{"formula": "wurtzite AlN alloyed with In at 16.7% of cation sites, with In filling contiguous (0001) planes in turn", "case": "stress: 0, cell: Al₄₀In₈N₄₈, polarization reversal path: lowest found without constraints, formula units switched: 48", "xc": "PBEsol", "remark": "not checked against measurements", "switching barrier [meV per formula unit]": 95.2}
{"formula": "β-Si₃N₄(0001) slab capped with 6.0 NH₂/nm² and 6.0 NH/nm²", "case": "etch step (*N)2(*NH)SiF + HF(g) → (*N)2SiF2···*NH2 (HF adding across the Si-N back bond (to *NH); biaxially strained by -2%), 1.44 nm² surface cell", "xc": "r²SCAN+rVV10", "zero-point correction to the activation barrier (from the adsorbed state) [eV]": 0.02, "zero-point correction to the transition-state energy (relative to the separated reactants) [eV]": 0.09, "zero-point correction to the adsorption energy before reaction [eV]": 0.07, "zero-point correction to the reaction energy (from the separated reactants to the product) [eV]": 0.14}
{"formula": "AlH₂/Al₃Sc(111) with mixed Al/Sc termination", "xc": "rev-vdW-DF2", "remark": "some starts fell apart, so it may be short-lived", "net Bader charge on the adsorbate [e]": -0.22, "work function change on adsorption (one adsorbate per 1.16 nm²) [eV]": 0.17, "highest harmonic wavenumber of the adsorbate [cm-1]": 1885}
{"formula": "gas-phase dissociative ionization e⁻ + ZrF4(SMe2) → ZrF3(SMe2)⁺ + F + 2 e⁻", "xc": "ωB97M-V//ωB97X-D3(BJ)", "remark": "not checked against measurements", "thermochemical threshold energy at 0 K [eV]": 12.58}
{"formula": "reaction Al(N(CH3)2)3* → Al(N(CH3)2)2* + N(CH3)2* on Al-terminated Al3Ti(110)", "xc": "rev-vdW-DF2", "remark": "this method missed its lab check; the saddle has no imaginary mode on a rigid slab; the barrier may be too low, as DFT didn't follow the whole path", "activation barrier from the adsorbed reactant [eV]": 0.67, "energy of the transition state relative to the gas-phase reactant [eV]": -2.00}
{"formula": "B/Rh(211) adlayer system with atomic B", "case": "surface cell area 1.07 nm²", "xc": "optB88-vdW//rev-vdW-DF2", "remark": "the surface itself rearranges", "mean formation energy per adsorbate (3.7 per nm², against BH3(g) and H2(g)) [eV]": -1.81, "mean formation energy per adsorbate (9.4 per nm², against BH3(g) and H2(g)) [eV]": -1.73, "mean formation energy per adsorbate (10.3 per nm², against BH3(g) and H2(g)) [eV]": -1.71, "mean formation energy per adsorbate (16.9 per nm², against BH3(g) and H2(g)) [eV]": -1.44, "mean formation energy per adsorbate (20.6 per nm², against BH3(g) and H2(g)) [eV]": -1.38, "mean formation energy per adsorbate (22.5 per nm², against BH3(g) and H2(g)) [eV]": -1.36}
{"formula": "(01-12) InF₃ surface", "case": "ligand transfer F* + Hhfac → hfac* + HF, which hands hfac to a top In atom (originally bonded to 6 F), 1.17 nm² surface cell", "xc": "rev-vdW-DF2//r²SCAN+rVV10", "remark": "not checked against measurements", "adsorption energy before reaction (negative if bound) [eV]": -0.72, "reaction energy (from the separated reactants to the adsorbed products, before desorption) [eV]": -0.47, "reaction energy (from the separated reactants to the separated products, in the surface's lowest form found) [eV]": -0.19}
{"formula": "dicobalt hexacarbonyl tert-butylacetylene adsorbed on bare α-quartz SiO2(0001), closed by siloxane bridges", "case": "associative (non-dissociative) adsorption at 0.70 nm⁻²", "xc": "ωB97M-V//r²SCAN+rVV10", "remark": "not checked against measurements", "adsorption energy (negative if bound) [eV]": -0.81}
{"formula": "*Ir(CH₂CHCH₂)(CO)₃ + *O → *Ir(CH₂CHCH)(CO)₃ + *OH on Ir(111)", "xc": "rev-vdW-DF2", "C-H distance in the transition state (breaking bond) [Å]": 1.40, "H-O distance in the transition state (forming bond) [Å]": 1.22, "magnitude of the transition state's imaginary frequency (rigid slab) [cm-1]": 1350, "net Bader charge on the adsorbate in the transition state [e]": -1.16, "zero-point correction to the forward barrier [eV]": -0.19}
{"formula": "amorphous oxide with a metal composition of In:Ga:Zn = 1:1:2", "case": "In atom (bonded to 4 O and 1 H; to 5 O without the defect; 1.90 Å from the defect) at an O vacancy holding one H (charge +1; as H on metal; the missing O was bonded to 2 In and 2 Zn; nearest metals Zn at 1.9 Å, In at 2.1 Å, In at 2.5 Å, Zn at 3.0 Å and Ga at 3.4 Å)", "xc": "r2SCAN", "remark": "not checked against measurements; a learned potential made the glass; without the cell's charged background, about 0.2 eV higher per unit of positive charge; with the core hole its sign may differ", "initial-state In 1s binding-energy shift (relative to its element's mean in the defect-free film) [eV]": 0.79, "initial-state In 1s binding-energy shift (relative to the same atom without the defect) [eV]": 0.46}
{"formula": "non-crystalline Al₂O₃ with 7.2 surface OH groups per square nanometer", "case": "reaction O-H* + MoO2Cl2 → O-MoO2Cl* + HCl at a full inhibitor layer of aniline (bound by aniline + OH* → C6H6N* + H2O; 4.5 per nm²), 1.11 nm² supercell", "xc": "r²SCAN+rVV10", "remark": "not checked against measurements; one patch of a glass that a learned potential made; the slab has a lower form", "reaction energy (from the separated reactants to the separated products) [eV]": 0.82}
{"formula": "monoclinic HfO₂", "sg": "P2₁/c, no. 14", "case": "point defect Rhᵢ, charge state -1", "xc": "r2SCAN", "Bader charge of O (one atom 2.8 Å from the defect's centre) [e]": -1.30, "Bader charge of Hf (one atom 2.8 Å from the defect's centre) [e]": 2.58, "Bader charge of O (one atom 2.9 Å from the defect's centre, the lower in value of 2 sorts there) [e]": -1.35, "Bader charge of O (one atom 2.9 Å from the defect's centre, the higher in value of 2 sorts there) [e]": -1.29, "Bader charge of Hf (one atom 2.9 Å from the defect's centre) [e]": 2.61, "Bader charge of O (one atom 3.1 Å from the defect's centre, the lower in value of 2 sorts there) [e]": -1.36}
{"formula": "O interstitial in 2:1:1 (In:Ga:Zn) amorphous In-Ga-Zn oxide", "case": "at a site where it rests at charge 0 as a peroxide ion, with O bonded to Zn at 2.06 Å, In at 2.18 Å, In at 2.40 Å, and O bonded to In at 2.16 Å, In at 2.19 Å, Zn at 2.28 Å", "xc": "DD-PBE0", "remark": "a learned potential made the glass; not checked against measurements, and a related check on crystals missed; a single hole may be bound too weakly; one site in one model", "transition level below conduction band (0/-1) [eV]": 0.85, "transition level below conduction band (-1/-2) [eV]": 1.47, "transition level above valence band (0/-1) [eV]": 2.12, "transition level above valence band (-1/-2) [eV]": 1.50}
{"formula": "an O vacancy in amorphous In-Zn oxide (In:Zn = 5:1)", "case": "Fermi level at the conduction band minimum, against ½O2", "xc": "HSE06", "remark": "a learned potential made the glass; not checked against measurements", "standard deviation over sites of the formation energy (charge +2) [eV]": 0.67}
{"formula": "reaction NH* + O* → OH* + N* on Co(0001)", "xc": "optB88-vdW//rev-vdW-DF2", "remark": "not checked against measurements", "reaction energy (each species adsorbed separately) [eV]": 0.39}
{"formula": "amorphous In-Ga-Zn oxide (In:Ga:Zn = 4:2:3)", "case": "O atom (bonded to 1 In and 2 Ga at 1.83 to 2.15 Å), defect-free, quenched sample 1", "xc": "HSE06 on r²SCAN geometries", "remark": "such values missed their lab check; a learned potential made the glass", "quadrupole coupling C_Q of ¹⁷O [MHz]": -3.07}
{"formula": "reaction H2* → 2 H* on Al-terminated θ-CuAl2(001) precovered with 9.6 Cl per nm²", "case": "surface cell area 1.46 nm²", "xc": "harmonic transition-state theory on rev-vdW-DF2", "remark": "this method missed its lab check on clean surfaces' barriers; the layer has a lower arrangement that the search missed; the saddle has no imaginary mode on a rigid slab; the surface itself rearranges; may include a further rebuilding of the surface; DFT didn't follow the whole path", "log10 of the reaction probability per collision from the gas (300 °C, if the layer doesn't block it)": -9.5}
{"formula": "amorphous InGaZnO4 of low density (4.75 g/cm³)", "case": "Zn atom (neighbours O at 1.88, 1.97 and 1.98 Å; H at 1.74 Å; nearest metal In at 2.99 Å; 1.74 Å from the defect) at an O vacancy holding one H (charge +1; as H on metal; the missing O was bonded to 1 In, 1 Ga and 1 Zn; nearest metals In at 2.0 Å, Zn at 2.0 Å, Ga at 3.4 Å, In at 3.6 Å and Zn at 4.1 Å)", "xc": "HSE06 on r²SCAN geometries", "remark": "such values missed their lab check; a learned potential made the glass", "quadrupole coupling C_Q of ⁶⁷Zn [MHz]": -20.2, "field-gradient asymmetry η": 0.77}
{"formula": "(Y,Gd):Hf₀.₅Zr₀.₅O₂, tetragonal P42/nmc, 3.12% Y plus 3.12% Gd cation-site substitution with compensating vacancies on 1.56% of O sites", "case": "zero stress, one Hf₁₅Zr₁₅YGdO₆₃ special quasirandom structure (SQS)", "xc": "PBEsol", "remark": "not checked against measurements", "shortest edge of the pseudocubic cell [Å]": 5.075, "middle edge of the pseudocubic cell [Å]": 5.085, "longest edge of the pseudocubic cell [Å]": 5.154}
{"formula": "solid Co(C6H10)(C5H5) (C6H10 has SMILES C=CCCC=C)", "case": "molecular crystal, space group Pc, 2 formula units per primitive cell, an ordered model of a disordered crystal", "xc": "PBE0-D4//rev-vdW-DF2", "remark": "the same calculation in rev-vdW-DF2 missed its lab check on differences between like compounds", "static sublimation energy (no vibrations) [kJ/mol]": 78.8, "sublimation enthalpy at 298 K (estimated as the static energy minus 2RT) [kJ/mol]": 73.8, "D4 dispersion part of the static sublimation energy [kJ/mol]": 84.4}
{"formula": "H-covered Ru(0001) (θ = 1 ML, fcc sites)", "case": "surface Ru atom (bonded to 2 H and 9 Ru, and to Cl of the adsorbate; level with the adsorbate-free surface's top heavy atom; one of 3 alike) beside reacted Cl2 (split into 2 × Cl (on Ru)), coverage = 0.99/nm2", "xc": "PBEsol ΔSCF on r²SCAN+rVV10 geometries", "remark": "other products may be lower", "core-level Ru 3d5/2 binding energy (from the Fermi level, calibrated to one measured line) [eV]": 279.87, "core-level Ru 3d5/2 binding-energy shift (relative to the substrate's own line) [eV]": -0.12}
{"formula": "cubic In₂O₃", "case": "point defect Mn_In, charge +1, spin 3/2, on the In site with 6 O at a mean 2.18 Å, about S6 symmetry, nucleus: In with 6 O at 2.12 to 2.28 Å, 3.31 Å from the atom with the most spin, mean of 6 alike", "xc": "PBEsol on HSE06 geometries", "quadrupole coupling eQVzz/h of ¹¹⁵In [MHz]": 146, "net spin on the atom (in its Voronoi cell) [electrons]": 0.008}
{"formula": "the reaction Ni(CH2CHCH2)(CH2CHCH)* → Ni(CH2CHCH2)* + CH2CHCH* on Si-terminated NiSi2(111)", "xc": "harmonic transition-state theory on RPBE//rev-vdW-DF2", "log10 of the forward rate constant in s⁻¹ (200 °C)": 11.0, "log10 of the forward rate constant in s⁻¹ (300 °C)": 11.3, "log10 of the forward rate constant in s⁻¹ (400 °C)": 11.6, "log10 of the backward rate constant in s⁻¹ (300 °C, per site at unit coverages)": 5.6}
{"formula": "Ti", "sg": "P63/mmc", "case": "randomly placed interstitial N atoms, 6.2 per 100 lattice sites, atoms at rest, averaged over directions", "xc": "PBEsol + Kubo-Greenwood", "remark": "not checked against measurements; the extrapolation to zero broadening is over 20% unsure", "residual resistivity [μΩ cm]": 66.1, "residual resistivity per defect concentration [μΩ cm per % of sites]": 11}
{"formula": "adsorbed CH₃ layer on Sc/Si-terminated ScSi(010) (lattice constants c < a < b)", "case": "surface cell area 1.16 nm²", "xc": "rev-vdW-DF2", "remark": "not checked against measurements", "mean adsorption energy per adsorbate (negative if bound) (0.9 per nm²) [eV]": -2.32, "mean adsorption energy per adsorbate (negative if bound) (3.4 per nm²) [eV]": -2.35, "mean adsorption energy per adsorbate (negative if bound) (5.2 per nm²) [eV]": -2.17, "mean adsorption energy per adsorbate (negative if bound) (6.9 per nm²) [eV]": -2.07, "mean adsorption energy per adsorbate (negative if bound) (8.6 per nm²) [eV]": -1.87, "mean adsorption energy per adsorbate (negative if bound) (13.8 per nm²) [eV]": -1.21}
{"formula": "Ge diffusion along the Σ5 (310)[001] symmetric tilt grain boundary in fcc Au", "xc": "r2SCAN", "remark": "this method missed its lab check", "migration barrier of the pair of substitutional Ge and a vacancy on Au sites (along [001]) [eV]": 0.40, "migration barrier of the pair of substitutional Ge and a vacancy on Au sites (along [1-30]) [eV]": 0.40}
{"formula": "bare Mo(110)", "case": "surface Mo atom (bonded to 10 Mo, and to Cl of the adsorbate; level with the adsorbate-free surface's top heavy atom; one of 4 alike) beside reacted TiCl4 (split into Cl2Ti (on Mo) and 2 × Cl (on Mo)), coverage 0.89 per nm²", "xc": "RPBE ΔSCF on r²SCAN+rVV10 geometries", "remark": "its lab check passed, but had no case like this; other products may be lower", "core-level Mo 3d5/2 binding energy (from the Fermi level, calibrated to one measured line) [eV]": 227.72, "core-level Mo 3d5/2 binding-energy shift (relative to the substrate's own line) [eV]": -0.18}
{"formula": "uncharged aqueous species [Zr(C₃H₆NO₂)(OH)₃(H₂O)]", "case": "distorted octahedral, singlet, ligand bound by 1 amine N and 1 carboxyl O; ligand, in any protonation state: L-alaninate", "xc": "B3LYP-D4/C-PCM with no outer waters", "highest harmonic wavenumber [cm-1]": 3846}
{"formula": "gaseous ZrCpBr⁻", "case": "quartet, anion of: bromo(cyclopentadienyl)zirconium", "xc": "r²SCAN-D4//ωB97X-D3(BJ)", "remark": "the doublet is spin-contaminated, so the true gap may differ much; a ground state's spin is unsure", "electronic energy of the doublet relative to the quartet [eV]": 0.20}
{"formula": "gaseous CoOCl2⁺", "case": "quintet, rearranged, cation of: dichlorooxocobalt", "xc": "ωB97X-D3(BJ)", "lowest Hirshfeld spin population on one Cl atom": 0.02, "highest Hirshfeld spin population on one Cl atom": 0.04}
{"formula": "gas-phase reaction Ta((CH3)3CN)(N(CH3)2)3 → Ta(N(CH3)2)3 + (CH3)3CN", "xc": "ωB97M(2)//PBE0-D3(BJ)", "remark": "not checked against measurements; a species has a lower, rearranged form", "reaction enthalpy at 298 K [kJ/mol]": 608.0}
{"formula": "gas-phase reaction InH2(iPr) → InH3 + propene", "xc": "CCSD(T)//PBE0-D3(BJ)", "remark": "not checked against measurements", "reaction enthalpy at 298 K [kJ/mol]": 81.1}